DFT results

MgRu<sub>6</sub>As<sub>4</sub> (P-6m2) by DFT (r2SCAN) → orbital-resolved DOS at E<sub>F</sub> for Ru 4d (eV⁻¹ per Ru atom) 0.63, orbital-resolved DOS at E<sub>F</sub> for As 4s (eV⁻¹ per As atom) 0.050, orbital-resolved DOS at E<sub>F</sub> for As 4p (eV⁻¹ per As atom) 0.13
C<sub>18</sub>H<sub>28</sub>N<sub>4</sub>O<sub>2</sub>S<sub>2</sub>Si (P-1) by r²SCAN+rVV10 → elastic constant C<sub>44</sub> 8.3 GPa, elastic constant C<sub>55</sub> 9.4 GPa, elastic constant C<sub>66</sub> 8.9 GPa, elastic constant C<sub>14</sub> 0.2 GPa, elastic constant C<sub>15</sub> -0.1 GPa, elastic constant C<sub>16</sub> 1.7 GPa
antifluorite Li<sub>2</sub>Te by DFT (r2SCAN) → ∂E<sub>g</sub>/∂p -42.9 meV/GPa, computed volumetric deformation potential of the energy gap 1.15 eV, computed direct band gap deformation potential ∂E<sub>g</sub>,dir/∂ln V -4.18 eV, incompressibility K 26.8 GPa
Zr2Fe2Ir2GaAl (P-4m2) by DFT (r2SCAN) → reflectance at a wavelength of 450 nm 43 %, reflectance at a wavelength of 550 nm 41 %, reflectance at a wavelength of 633 nm 40 %, reflectance at a wavelength of 650 nm 40 %
HfTa<sub>3</sub>Co<sub>2</sub> (Fmm2) by DFT (r2SCAN) → plasma energy ħω_p 2.77 eV, RMS Fermi velocity 2.33 ×10⁵ m/s, resistivity–mean free path product (ρλ) 16.7 ×10⁻¹⁶ Ω m², lowest plasma frequency ω<sub>p</sub> 2.62 eV, ω<sub>p</sub>,max 2.97 eV, ρλ product along the best axis 14.8 ×10⁻¹⁶ Ω m²
CsTl(SO<sub>4</sub>)<sub>2</sub> (P-3) by DFT (r2SCAN) → valence-band hole effective mass within the ab plane 6.4 m₀, m<sub>h</sub>* along c 4.5 m₀
Ba8PtSi2O14 (C2/m) by DFT (r2SCAN) → principal EFG component V<sub>zz</sub> at the Si site -0.61 ×10²¹ V/m², silicon electric field gradient (EFG) asymmetry parameter 0.46
CsSr<sub>2</sub>Br<sub>5</sub> (Immm) by r²SCAN+rVV10 → elastic constant C<sub>44</sub> 11.3 GPa, elastic constant C<sub>55</sub> 11.8 GPa, elastic constant C<sub>66</sub> 6.6 GPa
PbLaO2Cl (P21/m) by r²SCAN with spin–orbit coupling → energy separation of the spin-split valence bands 0.00 meV, VB spin-splitting coefficient α 0.00 eV Å, SOC-induced conduction-band spin splitting 0.00 meV, spin-splitting coefficient α<sub>CB</sub> 0.00 eV Å
NiIr<sub>2</sub>S<sub>4</sub> (Fd-3m) by DFT (r2SCAN) → shear modulus 42.3 GPa, elastic modulus (E) 110 GPa, lateral contraction ratio ν 0.31, volumetric mass density 8.14 g/cc, incompressibility K 94.5 GPa, elastic anisotropy (universal index) 0.09
NiPdAu<sub>2</sub>O<sub>4</sub> (C2/m) by r²SCAN+U → bulk-to-shear modulus ratio 3.42, longitudinal sound velocity 4.69 km/s, v<sub>t</sub> 2.15 km/s, average sound speed v<sub>avg</sub> 2.43 km/s, Θ<sub>D</sub> 312 K, lower limit of lattice thermal conductivity 0.93 W m-1 K-1
Ta<sub>2</sub>NbGe<sub>6</sub> (C222) by DFT (r2SCAN) → number of electrons in occupied 4p states per Ge atom 2.7, normalized first moment of the occupied Ge 4p projected density of states about E<sub>F</sub> -4.25 eV
Sn5(BF4)F9 (P21/c) by DFT (r2SCAN) → electronic band gap at the r2SCAN level without SOC 4.26 eV
BaEuI2Br2 (P2/c) by r²SCAN+rVV10 → mean Bader charge on barium atoms 1.55 e, mean Bader charge on europium atoms 1.52 e, mean Bader charge on iodine atoms -0.74 e, mean Bader charge on bromine atoms -0.80 e
SrBiO3 (R3) by DFT (r2SCAN) → K<sub>0</sub> 95 GPa
Pd<sub>2</sub>AgAl (P4/mmm) by DFT (r2SCAN) → imaginary part of the interband dielectric function at 3 eV 7.5, imaginary part of the interband dielectric function at 5 eV 5.1